rhombohedral TiAg<sub>6</sub>F<sub>12</sub> (R-3, #148) by r²SCAN (remark: may be too low, without LO-TO splitting) => phonon cut-off frequency ν<sub>max</sub> 589 cm-1
AgCu2SnF8 (C2/m) by r²SCAN (remark: has imaginary modes; may be too low, without LO-TO splitting) => phonon cut-off frequency ν<sub>max</sub> 538 cm-1
tetragonal Sr<sub>3</sub>BN<sub>3</sub> (P4/mmm, #123) by r²SCAN => phonon cut-off frequency ν<sub>max</sub> 1739 cm-1, highest long-wavelength LO phonon frequency ω<sub>LO</sub> 1739 cm-1, first moment of the normalized phonon density of states 347 cm-1, Debye temperature from the mean lattice vibrational frequency 665 K, width of the widest forbidden frequency range between phonon bands 619 cm-1, vibrational energy at 0 K 64.5 meV/atom
monoclinic AgBiC<sub>2</sub>O<sub>6</sub> (C2/c, #15) by r²SCAN => phonon cut-off frequency ν<sub>max</sub> 1625 cm-1, highest long-wavelength LO phonon frequency ω<sub>LO</sub> 1625 cm-1
inverse spinel Mg2SnO4 (Imma) by r²SCAN => phonon cut-off frequency ν<sub>max</sub> 724 cm-1, highest long-wavelength LO phonon frequency ω<sub>LO</sub> 724 cm-1, first moment of the normalized phonon density of states 389 cm-1, Debye temperature from the mean lattice vibrational frequency 746 K, width of the widest forbidden frequency range between phonon bands 0 cm-1, vibrational energy at 0 K 72.3 meV/atom
Sr4Ca3MnO8 (R-3m) by r²SCAN+U => phonon cut-off frequency ν<sub>max</sub> 508 cm-1, highest long-wavelength LO phonon frequency ω<sub>LO</sub> 506 cm-1, first moment of the normalized phonon density of states 249 cm-1, Debye temperature from the mean lattice vibrational frequency 477 K, width of the widest forbidden frequency range between phonon bands 0 cm-1, vibrational energy at 0 K 46.2 meV/atom
hexagonal Ta<sub>6</sub>Bi<sub>2</sub>O<sub>19</sub> (P6<sub>3</sub>/mcm, #193) by r²SCAN (remark: has imaginary modes; may be too low, without LO-TO splitting) => phonon cut-off frequency ν<sub>max</sub> 926 cm-1
sodalite-type Al<sub>6</sub>Ca<sub>4</sub>O<sub>12</sub>Te by r²SCAN => phonon cut-off frequency ν<sub>max</sub> 929 cm-1, first moment of the normalized phonon density of states 414 cm-1, Debye temperature from the mean lattice vibrational frequency 794 K, width of the widest forbidden frequency range between phonon bands 66 cm-1, vibrational energy at 0 K 77.0 meV/atom, c<sub>v</sub> at 298 K 0.633 J/g·K
monoclinic SnBa<sub>2</sub>Te<sub>2</sub>S<sub>2</sub> (P2<sub>1</sub>/m, #11) by r²SCAN+rVV10 => phonon cut-off frequency ν<sub>max</sub> 359 cm-1, highest long-wavelength LO phonon frequency ω<sub>LO</sub> 359 cm-1, first moment of the normalized phonon density of states 128 cm-1, Debye temperature from the mean lattice vibrational frequency 245 K, width of the widest forbidden frequency range between phonon bands 83 cm-1, vibrational energy at 0 K 23.7 meV/atom
orthorhombic RhSr<sub>2</sub>BaO<sub>5</sub> (Immm, #71) by r²SCAN (remark: may be too low, without LO-TO splitting) => phonon cut-off frequency ν<sub>max</sub> 771 cm-1
orthorhombic CuRb<sub>2</sub>Br<sub>3</sub> (Pnma, #62) by r²SCAN+rVV10 => phonon cut-off frequency ν<sub>max</sub> 171 cm-1, highest long-wavelength LO phonon frequency ω<sub>LO</sub> 171 cm-1, first moment of the normalized phonon density of states 88 cm-1, Debye temperature from the mean lattice vibrational frequency 169 K, width of the widest forbidden frequency range between phonon bands 8 cm-1, vibrational energy at 0 K 16.4 meV/atom
triclinic Nb<sub>4</sub>MnO<sub>12</sub> (P1, #1) by r²SCAN+U => phonon cut-off frequency ν<sub>max</sub> 971 cm-1, highest long-wavelength LO phonon frequency ω<sub>LO</sub> 966 cm-1, first moment of the normalized phonon density of states 388 cm-1, Debye temperature from the mean lattice vibrational frequency 745 K, width of the widest forbidden frequency range between phonon bands 17 cm-1, vibrational energy at 0 K 72.2 meV/atom